r2SCAN ΔSCF gives the Al_C-B_C complex in cubic diamond (carbon) (charge 0, atom: Al with 3 C at 1.78 Å and 1 B at 1.93 Å, part of the defect) (remark: such values missed their lab check, which had only other elements; one k-point can split like atoms by about 0.3 eV) a core-level Al 2p binding-energy shift (relative to Al on C's site at charge -1) of 2.36 eV, an initial-state part of the Al 2p shift (relative to Al on C's site at charge -1) of 2.50 eV and a final-state (screening) part of the Al 2p shift (relative to Al on C's site at charge -1) of -0.14 eV.
DD-r2SCAN predicts that a C_O center in rock salt magnesium monoxide (spin magnetic moments of 1 and 0 μB in charge states +5 and +4, respectively) (remark: it has rearranged away from the named sites; one charge is never the lowest (negative U); an unsure charge correction; such barriers missed their lab check, and real ones can be far lower) has a classical capture barrier from the configuration-coordinate curves (hole capture at charge +4) of 0.07 eV and a Marcus capture barrier (hole capture at charge +4) of 0.07 eV.
r2SCAN+rVV10 gives a loss peak (mostly the symmetric C-H stretch of CH2 bonded to C and Zn) in the infrared difference spectrum (after less before, reacting groups only, field normal to the surface, 20 cm-1 line width) of the step ZnEt* → Zn* + Et* (earlier: ZnEt2 dissociates at its bond to Et) on Ru(0001) (clean) (1.0 nm² per periodic cell) (remark: not checked against measurements; the product may have lower forms) an infrared intensity lost (per cell, as that of one line of the same height) of 8.7 km/mol.
LAK on r2SCAN geometries gives a Ga atom (neighbours O at 1.88, 1.90, 1.98, 1.99 and 2.08 Å; nearest metal Ga at 2.95 Å; 2.54 Å from the defect) at interstitial H (charge +1; as a hydroxyl; nearest metals Ga at 2.5 Å, Ga at 2.5 Å, Ga at 3.3 Å, Zn at 3.4 Å and Ga at 3.5 Å) in a-InGaZnO (In:Ga:Zn = 1:3:2) (remark: such values missed their lab check; a learned potential made the glass) a quadrupole coupling C_Q of ⁷¹Ga of -13.2 MHz and a field-gradient asymmetry η of 0.61.
HSE06 gives extra H atom at an interstitial site near the amorphous Al₂O₃/amorphous Si₃N₄ interface (interface 2, depth 4.0 Å (a-Si₃N₄), coordinated by 1 N at charge +1 and by 1 N at charge -1, E_F = a-Si₃N₄ VBM, H₂ reference molecules) (remark: one site in one model; not checked against measurements) a formation energy (charge +1) of -3.15 eV.
PBEsol predicts that non-polar o-HfO₂ (Pbcn) containing Sr on 3.12% of the cation sites, charge-balancing vacancies on 1.56% of the O sites and excess uncompensated vacancies on 1.56% of the O sites (stress-free, Hf₃₁SrO₆₂ SQS supercell, one configuration) (remark: not checked against measurements) has an energy relative to the polar Pca21 phase of 81.4 meV per formula unit.
PW6B95-D3(BJ)//ωB97X-D3(BJ) gives the homogeneous gas-phase protolytic reaction between HfCl₃F and HCl producing HfCl₄ and HF (remark: the same calculation in ωB97M-V missed its lab check on activation energies) an activation enthalpy at 298 K (from separated reactants, singlet path) of 21.8 kJ/mol.
r2SCAN+rVV10 on rescaled r2SCAN geometries predicts that C trapped at a vacancy of Al in TiAlN2 (I41/amd) (C next to 1 N, host N displaced off the lattice sites) (remark: not checked against measurements; a site further from the vacancy may bind it more; the lone vacancy reconstructs, with one Ti atom moved from its own site to a site of Al) has a binding energy of interstitial C to the vacancy (positive if they attract, without zero-point energy) of -0.02 eV and a binding energy of interstitial C to the vacancy (positive if they attract, with zero-point energy from r2SCAN) of -0.01 eV.
PBEsol gives Ti randomly substituted for Ni in NiSi (nickel monosilicide) (Pnma, #62) (Ni-site fraction 12%, overall site fraction 6.2/100) (remark: a cell changed shape, which a film might not allow) a density of states at the Fermi level of 0.40 states/(eV atom).
HSE06 gives the B_Si-F_C complex in 4H-carborundum (4H polytype, charge +1, spin 1/2, on the hexagonal site of Si and the quasi-cubic site of C, about C1 symmetry, nucleus: Si with 4 C at 1.88 to 1.89 Å, 2.9 Å from the atom with the most spin) (remark: this charge is never the stable one; rough, as it's sensitive to the k-mesh; the isotropic part lacks core polarization) a principal ²⁹Si hyperfine value (smallest in size) of -47.2 MHz, a principal ²⁹Si hyperfine value (middle in size) of -48.7 MHz and a principal ²⁹Si hyperfine value (largest in size) of -54.3 MHz.
HSE06 on r2SCAN geometries gives an O atom (bonded to 1 Ga and 2 Zn; 2.46 Å from the defect) at an O vacancy holding two H (charge +2; as one H on metal and a hydroxyl; the missing O was bonded to 2 Ga and 1 Zn; nearest metals Ga at 1.8 Å, Ga at 1.9 Å, Zn at 3.2 Å, Ga at 3.4 Å and Ga at 3.5 Å) in amorphous Ga-Zn mixed oxide with a molar Ga-to-Zn ratio of 2:1 (remark: such values missed their lab check; a learned potential made the glass) a quadrupole coupling C_Q of ¹⁷O of 4.85 MHz.
LAK on r2SCAN geometries gives an O atom (neighbours Ga at 1.79 Å (which has 3 O), Ga at 1.92 Å (5 O), Ga at 2.02 Å (5 O); 3.16 Å from the defect) at an O vacancy with one H 2.2 Å away (charge 0; as H on metal; the missing O was bonded to 2 Ga and 1 Zn; the metals nearest to the vacant site are Ga at 1.8 Å, Ga at 2.0 Å, Zn at 2.4 Å, Ga at 3.1 Å and Ga at 3.1 Å) in amorphous Ga-Zn mixed oxide with a molar Ga-to-Zn ratio of 5:1 (remark: not checked against measurements; a learned potential made the glass; this form is never the stable one in HSE06) an isotropic ¹⁷O hyperfine coupling of -39.1 MHz, a principal ¹⁷O hyperfine value (smallest in size) of -23.0 MHz, a principal ¹⁷O hyperfine value (middle in size) of -23.5 MHz and a principal ¹⁷O hyperfine value (largest in size) of -70.9 MHz.
r2SCAN+rVV10 on r2SCAN geometries gives the recoil ejection of H from the surface of pristine Mo(110) after an uptake of 3.6 H atoms nm⁻² (H knocked outward at 0° to the surface normal, no atom higher, 3 H-Mo bonds to the substrate, 0.84 nm² supercell at 0 K) (remark: the same calculation in r2SCAN missed its lab check on differences between elements' cohesive energies) a frozen-atom removal energy (to take neutral H far away with every atom frozen) of 3.24 eV.
ωB97M-V/C-PCM//B3LYP-D4 gives the aqueous cleavage of the Hf-O bond of Hf(OH)3-OHf(OH)3 (a cluster model of HfO2) by acid hydrolysis with H3O⁺ (2 further explicit waters, etchant at 1 mol/L, hydrolysis) (remark: this method missed its lab check; the metal has fewer neighbors than in many solids, so may react far more easily than its film; the metal may hold too few waters; ωB97M-V's barriers on metals are below measured ones; forms with a further bridge, which can be much lower, were left out) a Gibbs energy barrier at 25 °C (largest rise from the reactants or any minimum reached first) of 62.1 kJ/mol and a log10 of the Eyring rate per bond in s⁻¹ (25 °C, 1 mol/L of etchant) of 1.9.
r2SCAN on r2SCAN+rVV10 geometries predicts that a C atom (in CF2; bonded to 2 F, and to F and Si of the surface) of reacted CF2 (turned into CF3 (with F from the slab, on Si)) on (101) face of alpha-cristobalite (SiO₂) bearing 4.9 fluorine atoms per square nanometer (coverage = 0.61/nm2) (remark: other products may be lower) has a Bader charge of C (ground state) of 1.25 e, a Bader charge of C (with the core hole, counting its charge) of 0.69 e and an adsorbate's gain of Bader electrons with the core hole (which overstates the charge transfer) of 0.64.
r2SCAN predicts that an O atom (bonded to 2 In and 2 Zn; 3.85 Å from the defect) at interstitial H (charge -1; as H on metal; nearest metals Zn at 1.7 Å, Zn at 1.8 Å, In at 2.9 Å, Zn at 3.0 Å and Zn at 3.2 Å) in amorphous In-Zn mixed oxide with a molar In-to-Zn ratio of 1:2 (remark: not checked against measurements; a learned potential made the glass; usually not the lowest form at this charge; without the cell's charged background, about 0.2 eV higher per unit of positive charge; with the core hole its sign may differ) has an initial-state O 1s binding-energy shift (relative to its element's mean in the defect-free film) of -0.13 eV and an initial-state O 1s binding-energy shift (relative to the same atom without the defect) of 0.04 eV.
HSE06 ΔSCF on r2SCAN+rVV10 geometries gives a Ta atom (in C8H24N4Ta; bonded to 4 N, and to 2 O of the surface) of the adsorbed product of the step O-H* + Ta(NMe2)5 → O-Ta(NMe2)4* + HNMe2 on hydroxylated monoclinic HfO2(-111), with 2.3 terminal OH and 2.3 bridging OH per nm² (coverage 0.76 per nm²) (remark: its lab check passed, but had no case like this; its calibration, in a metal, may not carry over; the product may have lower forms; less sure for a transition metal in a compound) a core-level Ta 4f7/2 binding energy (from the vacuum level of the adsorbate-free surface, calibrated to one measured line) of 30.18 eV.
RPBE//r2SCAN+rVV10 gives the reaction Cl(g) + H* → HCl(g) (abstraction by a radical) at a surface Si atom on H-covered (112̄0) surface of 4H-SiC (in-plane supercell area 1.07 nm²) (remark: r2SCAN+rVV10 missed its lab check on barriers; a barrierless path may exist; a lower path may exist; other bonds change too) an activation barrier (from the start of the path) of 0.41 eV, a transition-state energy (relative to the separated reactants) of -0.22 eV, a reverse barrier (from the adsorbed products) of 0.67 eV and an overall barrier (largest rise from any state to a later one, desorption included) of 0.41 eV.
rev-vdW-DF2 gives Al(EtCp)I adsorbed on Al-terminated NiAl(100) (remark: an adsorbate's ring lies on the surface, and has nearly left its metal) a net Bader charge on the adsorbate of -3.05 e, a work function change on adsorption (one adsorbate per 1.0 nm²) of -0.10 eV and a highest harmonic wavenumber of the adsorbate of 3005 cm-1.
r2SCAN gives zinc blende GaN with Sr on 4.17% of the cation sites and Zr on 4.17% of the cation sites (stress-free, one quasi-random Ga44Sr2Zr2N48 cell) (remark: not checked against measurements) an energy relative to the wurtzite phase of 37.9 meV per formula unit.
DD-PBE0 on HSE06 geometries predicts that a vanadium substitutional on Ti in rutile (titanium(IV) oxide) (charge -1, spin 1, about D2h symmetry, nucleus: Ti with 6 O at 1.92 to 2.02 Å, 3.54 Å from the atom with the most spin, mean of 4 alike) has a net spin on the atom (in its Voronoi cell) of 0.019 electrons.
rev-vdW-DF2//r2SCAN+rVV10 predicts that the reaction O-H* + Al2Cl6 → O-Al2Cl5* + HCl (first ligand exchange) on hydroxylated α-Al₂O₃(0001) surface with 15.3 nm⁻² of bridging OH (A_cell = 1.37 nm²) (remark: not checked against measurements; a bond of the adsorbed molecule has already changed) has an adsorption energy before reaction (negative if bound) of -3.12 eV.
HSE06 gives vacancy-compensated Li-doped wurtzite ZnO (Li on 4.17% of cation sites, vacancies on 2.08% of O sites) (stress-free, Zn₄₆Li₂O₄₇ SQS supercell, one configuration) (remark: not checked against measurements) a lattice constant a of 3.255 Å and a lattice constant c of 5.219 Å.
HSE06 gives F on N's site next to a vacancy of Ga in wurtzite GaN (P63mc) (in its lowest form at each charge) (remark: the spin is unsure; not checked against measurements) a lowest principal value of the elastic dipole (positive if it expands the crystal) (charge +1, Fermi level at the valence band top) of 4.8 eV, a middle principal value of the elastic dipole (positive if it expands the crystal) (charge +1, Fermi level at the valence band top) of 7.3 eV and a highest principal value of the elastic dipole (positive if it expands the crystal) (charge +1, Fermi level at the valence band top) of 10.0 eV.
optB88-vdW//rev-vdW-DF2 predicts that the reaction Al(CH3)I* → AlI* + CH3* on Al/Cu-terminated θ-CuAl2(101) (remark: the same calculation in rev-vdW-DF2 missed its lab check) has an activation barrier from the adsorbed reactant of 0.80 eV.
HSE06+rVV10 on r2SCAN+rVV10 geometries predicts that Cs adatom on free-standing 1H-WS₂ monolayer with a WS_3 vacancy cut from the upper face, one W removed with three of its S neighbours (remark: the same calculation in r2SCAN+rVV10 missed its lab check) has a binding energy (at its deepest site, against the free atom, positive if bound) of 3.12 eV, an energy relative to the free atom (at the transition state for passing through) of 1.98 eV, an energy relative to an adatom on the pristine sheet (at its deepest site) of -1.48 eV and an energy relative to an adatom on the pristine sheet (at the transition state for passing through) of 3.62 eV.
HISS + transition-state theory with a kT/h prefactor gives an O vacancy near the o-HfO₂(100)/a-SiO₂ interface (0.3 Å into the orthorhombic HfO2 from interface 2, total charge +1, reaction: H in the O vacancy → the vacancy + H on a nearby anion) (remark: one path at one site in one model; not checked against measurements) a log10 of the zero-point-corrected forward rate per second (at 125 °C) of -17.0, a log10 of the zero-point-corrected forward rate per second (at 400 °C) of -4.6, a log10 of the zero-point-corrected reverse rate per second (at 125 °C) of -1.5 and a log10 of the zero-point-corrected reverse rate per second (at 400 °C) of 4.6.
PBEsol on HSE06 geometries predicts that the P_Si-P_Si complex in zircon (ZrSiO₄) (charge +1, spin 1/2, about Cs symmetry, nucleus: P with 4 O at 1.53 to 1.55 Å, part of the defect, 3.02 Å from the atom with the most spin) (remark: this charge is never the stable one) has a net spin on the atom (in its Voronoi cell) of 0.002 electrons.
r2SCAN+rVV10 predicts that the reaction Hf-O + H2 → Hf-H + H-O of one molecule with one Hf-O bond in a-La₂Hf₂O₇ (at one 1.98 Å bond picked for a low transition state, with the attacked Hf bonded to 6 O, and the leaving O to 1 Hf and 2 La at angles of 106° and 128° to the bond, at the transition state) (remark: a learned potential made the glass; other bonds change too; the attacked bond doesn't fully break) has a Bader charge of the attacked Hf of 2.60 e, a Bader charge of the leaving O of -1.36 e, a Bader charge of the molecule's attacking H of -0.58 e and a Bader charge of the transferred H of 0.54 e.
PBEsol on HSE06 geometries gives an O vacancy (charge -1; spin moment 1 μB; 1.9 Å into the amorphous ZrO2 from the interface; nearest its centre are Zr at 2.1 Å, Zr at 2.2 Å and O at 2.3 Å) in a stack of amorphous ZrO₂ film on amorphous Al₂O₃ (remark: atoms' shifts narrowly missed their lab check; one small model of the interface) an initial-state O 1s binding-energy shift caused by the defect (one atom 2.8 Å from the defect's centre) of 0.21 eV, an initial-state O 1s binding-energy shift caused by the defect (one atom 2.9 Å from the defect's centre) of -0.17 eV, an initial-state O 1s binding-energy shift caused by the defect (mean over 2 atoms 3.1 Å from the defect's centre) of -0.11 eV, an initial-state O 1s binding-energy shift caused by the defect (one atom 3.2 Å from the defect's centre) of -0.23 eV, an initial-state O 1s binding-energy shift caused by the defect (one atom 3.4 Å from the defect's centre) of -0.39 eV and an initial-state Zr 3d binding-energy shift caused by the defect (one atom 3.4 Å from the defect's centre) of -0.36 eV.
r2SCAN with HSE06 band edges predicts that interstitial N in Ga3AlP4 (P-43m) (an ordered alloy) (remark: a lower state may be missing; a charge may not be stable) has a highest stable charge of 2 e.
optB86b-vdW on r2SCAN geometries gives vacancy-assisted Sn migration in HfB₂ (hafnium diboride) (P6/mmm, #191) (substituting for Hf, as a complex with a vacant Hf site) (remark: not checked against measurements; may not be converged with the cell's size) a solute-vacancy binding energy (positive if they attract) of 0.55 eV.